Fe3Al2Si3 (P-1), Ta substituting for Fe (12-fold site), 1 in 12
functional: DFT (r2SCAN)
remark: doubtful
substitution energy: 2.80 eV

Bi2Te2S (P-1), neutral Te_Bi center (6-fold site), 30-atom cell, from the pure elements
functional: MACE-MPA-0 (machine-learned potential)
formation energy: 0.86 eV

In6N2P3As (Cm), Sb substituting for As, 1 in 4
functional: hybrid DFT (HSE06)
calculated gap between filled and empty levels: 0.024 eV

Fe3Al2Si (P-3m1)
functional: DFT (r2SCAN)
lattice constant a: 3.961 Å
lattice constant c: 4.862 Å

WCr (Pm-3m), (110) facet, 4.2 Å film
functional: HSE12
work function: 4.85 eV

HfPd2P2 (P-3m1), (11-20) facet, 7.8 Å film
functional: DFT (r2SCAN)
mean distance to the nearest neighbour: 2.387 Å
distance between the film's outermost nuclei: 5.965 Å
shortest distance between two atoms: 2.303 Å

Sr2CuFeO3S (P4/nmm), (100) facet, 9.6 Å film
functional: HSE03
remark: doubtful: a reported test of magnetic order or of stability may not show what is said of it
net magnetic moment: 0.62 μB per atom

Sr2MgAu4Ge3 (P-4m2), Ag_Au center (site 1 of 3), 1 in 16
functional: MACE-MPA-0 (machine-learned potential)
substitution energy: 0.34 eV

SrHf2N3 (C2/m)
functional: DFT (r2SCAN)
density of states within about 0.4 eV of the Fermi level: 0.252 states/eV per atom

PdNi7Ge2Si6 (Pm), neutral Ge_Ni center (next to 2 Ni, 2 Pd and 6 Si), 32-atom cell
functional: r2SCAN+rVV10
density of states within about 0.4 eV of the Fermi level: 0.336 states/eV per atom

413 MAX phase Ti4AlN3, Cr_Al center, 12.5% Cr
functional: vdW-DF-cx
remark: doubtful: the moment doesn't fit the electron count, so bands are partly filled on this k-mesh
net spin moment of the cell: 3.202 μB
largest spin moment on one atom: 2.994 μB

ordered Cd0.5Zn0.5Te (P-4m2), Mn_Zn center, 1 in 8
functional: hybrid DFT (HSE06)
calculated widest gap near the Fermi level: 1.706 eV
calculated gap between filled and empty levels: 1.706 eV
net spin moment of the cell: 5 μB
largest spin moment on one atom: 4.631 μB